First-principles data

At the r2SCAN+rVV10 level, the (001) surface of Sr3AlSb3 [Cmce] (ending in Sr over 2 Sr) shows an average surface stress (fxx + fyy)/2 (positive in tension) of 0.6 N/m.
According to r2SCAN, a (110) slab of D03 Fe₃Co [Fm-3m] (top layer Fe₃Co, then Fe₃Co) has an average surface stress (fxx + fyy)/2 (positive in tension) of 2.0 N/m.